Simulation summary

crystal  space group  case  measured  method  remark  result
Fe4 Mo1 Ta1  -  slab model of the (10-10) surface, thickness ~8 Å, Co replacing the outermost Fe atoms  -  r²SCAN  doubtful  density of states within about 0.2 eV of the Fermi level 1.008 states/eV per atom; spin polarisation near the Fermi level -3.38 %; largest spin moment on one atom 2.582 μB
L10 VIr  -  -  -  LDA (VWN)  -  density of states within about 0.4 eV of the Fermi level 1.090 states/eV per atom
C1 Fe1 La1 N1  #129  Mn_Fe center, 1 in every 8 substituted  -  r²SCAN  -  lattice constant a 3.622 Å; lattice constant c 7.678 Å; mean distance from the doped site to its 4 nearest neighbours 2.185 Å; change in volume per atom 3.313 %
Ti2Pt3Zn2  R-3m  (0001) surface, 6.6 Å film  -  PBEsol+DMFT  -  computed band gap 0.0 eV
Ba2Zn4AlSn3  C222  -  -  SOGGA  -  density of states within about 0.4 eV of the Fermi level 0.299 states/eV per atom
NiAs-type TiS  -  Pt_Ti center, 1 in every 18 substituted  -  MS0  -  density of states within about 0.4 eV of the Fermi level 0.621 states/eV per atom
Ga1 I1 O6 Pb1  #149  (11-20)-oriented surface, film thickness 10.3 Å  -  HSE  -  surface energy 0.9 J/m²
Cs2TlMnCl6  Fm-3m  -  -  r2SCAN+SOC  -  computed band gap 0.0 eV
Ge1 Mo1 O2  #166  (11-20)-oriented surface, film thickness 4.2 Å  -  GGA-PBEsol  -  surface energy 1.3 J/m²
Bi1 Ga3  #194  (0001)-oriented surface, film thickness 6.9 Å  -  r2SCAN-L  -  work function 4.1 eV
Zr4NbN4  I4/m  (100) surface, 14.1 Å film  -  vdW-DF3-opt1  -  density of states within about 0.2 eV of the Fermi level 0.437 states/eV per atom
C1 Si1  #38  (010)-oriented surface, film thickness 9.4 Å  C1 Si1 (phase not stated): work function = 3.5 eV (effective Richardson value, thermionic emission)  DFT-LDA  -  work function 4.7 eV
C2 N3 V2 W3  #156  Mo_W center (site 3 of 3), 1 in every 12 substituted  -  r2SCAN+SOC  doubtful: it includes the strain energy of another functional's geometry  substitution energy -0.3 eV
Hf2 N3 Y1  #164  (11-20)-oriented surface, film thickness 4.9 Å  -  r²SCAN  -  density of states within about 0.2 eV of the Fermi level 0.552 states/eV per atom
Cd1 La1 Pd1  #189  -  -  PET-OMat-S (machine-learned potential)  -  volume 24 Å³ per atom
C1 Mg1 N2  #166  Mn_Mg center, 1 in every 8 substituted  -  r²SCAN  -  net spin moment of the cell 5 μB; largest spin moment on one atom 4.360 μB